Simulation summary

crystal, symmetry, system, functional, remark, result, lab value
CsCo2Te2, "I4/mmm, No. 139", -, r2SCAN+rVV10, -, formation enthalpy -0.38 eV/atom, -
NbRu2Be, Fm-3m, (110) surface, r2SCAN meta-GGA, -, workfunction 4.54 eV, -
RbCaAs, P-6m2, -, r2SCAN meta-GGA, -, total magnetic moment per atom 0.00 μB per atom, -
La2Rh2Cd, P4/mbm, -, r2SCAN meta-GGA, -, density-of-states ratio g(E_F)/⟨g(E)⟩ (average taken on the emptier side) 0.95; average density of states on the emptier side 0.69 per eV per atom, -
CaRu2Ge2, I4/mmm, -, r2SCAN meta-GGA, -, elastic shear modulus 56 GPa; E 144 GPa, -
U2Si, Pnma, -, r2SCAN meta-GGA, -, density ρ 13.75 g/cm³; atomisation energy per atom 5.48 eV/atom; total DOS at the Fermi energy 1.40 per eV per atom, -
natrojarosite (NaFe3(SO4)2(OH)6), -, -, r2SCAN meta-GGA, -, density ρ 3.16 g/cm³; ΔE vs. competing phases -9 meV per atom; atomisation energy per atom 4.34 eV/atom, density = 3.18 g/cm³ (natrojarosite)
BaMg2IrH8, "P-3m1, No. 164", -, r2SCAN meta-GGA, -, density ρ 4.77 g/cm³; ΔE vs. competing phases 38 meV per atom; atomisation energy per atom 3.07 eV/atom; total DOS at the Fermi energy 0.14 per eV per atom, -
rock-salt CdS, Fm-3m, -, r2SCAN meta-GGA, -, density ρ 5.90 g/cm³; ΔE vs. competing phases 80 meV per atom, "CdS (hexagonal, P63mc): density = 4.826 g/cm³ (single crystal, 298 K)"
Sm2MnTiO6, "P21/c, No. 14", -, HSE06 hybrid DFT, 4f levels left out, calculated smallest direct gap 3.24 eV, -
Ta2WGeC, Cmcm, -, r2SCAN meta-GGA, -, formation enthalpy -0.33 eV/atom, -
Bi2Se3, "P212121, No. 19", -, r2SCAN+rVV10, -, density ρ 7.42 g/cm³; ΔE vs. competing phases 61 meV per atom; atomisation energy per atom 3.02 eV/atom, "Bi2Se3 (R-3m): cohesive energy = 2.62 eV per atom (heats of formation); Bi2Se3 (tetradymite, R-3m): density = 7.51 g/cm³"
CoF3, C2/c, "bands: r2scan, kelvin: 600", "r2SCAN+DMFT on the frontier bands at 600 K, paramagnetic", -, paramagnetic gap from DMFT on the frontier bands 4.2 eV; persistent local magnetic moment along one axis in the paramagnetic state (frontier-band DMFT) 0.0 Bohr magnetons; instantaneous local moment √⟨m_z²⟩ from DMFT for the frontier bands 0.17 Bohr magnetons, -
Heusler Co2HfSn, Fm-3m, -, DFT (PBE), -, formation enthalpy -0.38 eV/atom, -
CsNb(PO4)2, C2/m, -, DFT (PBE), -, total magnetic moment per atom 0.00 μB per atom, -
Ba2PI, "R-3m, No. 166", -, AFQMC on the volume (with the RPA's size correction and r2SCAN+rVV10's curve), -, AFQMC equilibrium volume 39.62 Å^3/atom; AFQMC bulk modulus 31 GPa, -